First-principles data

Q: What does r2SCAN+rVV10//rev-vdW-DF2 give for the reaction CHCHCHCHC* + O* → CCHCHCHC* + OH* on Ru(10-15) (remark: not checked against measurements)?
A: The reaction energy (each species adsorbed separately) is -0.33 eV.

Task: estimate the RPBE//rev-vdW-DF2 result for the reaction AlH2(N(CH3)2)* → AlH2* + N(CH3)2* on Al-terminated θ-CuAl2(001) (remark: this method puts whole depositions too far uphill).
Answer: reaction energy (each species adsorbed separately) 0.43 eV

Q: What does RPBE//rev-vdW-DF2 give for CCHCHC(a) → CCHCC(a) + H(a) on the Mo(110) facet (remark: not checked against measurements)?
A: The reaction energy (each species adsorbed separately) is 0.08 eV.

Q: What does RPBE//rev-vdW-DF2 give for CH2OH(a) → CHOH(a) + H(a) on the Ir(111) facet (remark: not checked against measurements)?
A: The reaction energy (each species adsorbed separately) is -0.43 eV.

Q: What does optB88-vdW//rev-vdW-DF2 give for the reaction TiH(CH3)Cl2* → Ti(CH3)Cl2* + H* on Al-terminated γ-TiAl(110) (remark: this method puts whole depositions too far uphill)?
A: The reaction energy (each species adsorbed separately) is 0.04 eV.

Task: estimate the optB88-vdW//r2SCAN+rVV10 result for the reaction [C4H12NSi]* + Ru(C6H6)(chd) → [C4H12NSi]Ru(C6H6)* + chd (Ru(C6H6)(chd) = (benzene)(1,3-cyclohexadiene)ruthenium) at a full inhibitor layer of bis(dimethylamino)dimethylsilane (bound by SiMe2(NMe2)2 + H* → SiC4H12N* + C2H7N; 2.1 per nm²), less one molecule per cell, on OH-terminated amorphous SiO2 (4.1 OH nm⁻²) (cell footprint 1.45 nm²) (remark: not checked against measurements; one patch of a glass that a learned potential made; the reference layer relaxed to a lower form; the slab has a lower form).
Answer: reaction energy (from the separated reactants to the separated products) 2.03 eV

Task: estimate the r2SCAN+rVV10//rev-vdW-DF2 result for the surface reaction cyclo[CCCH2CHCHCCH2CH](ads) → cyclo[CCCH2CHCHCCHCH](ads) + H(ads) on Rh(111) (remark: not checked against measurements; the slab's lower magnetic state isn't used).
Answer: reaction energy (each species adsorbed separately) -0.36 eV

Task: estimate the HSE06-D3(BJ)//r2SCAN+rVV10 result for the reaction O-H* + ZrCl4 → O-ZrCl3* + HCl (first ligand exchange) on hydroxylated (-111) surface of monoclinic HfO2, bearing 2.3 terminal and 2.3 bridging OH groups per square nanometre (cell cross-section 1.31 nm² parallel to the surface) (remark: not checked against measurements).
Answer: reaction energy (from the separated reactants to the separated products) -2.02 eV, reaction energy (from the separated reactants to the adsorbed products, before desorption) -2.66 eV and desorption energy of the gaseous product 0.64 eV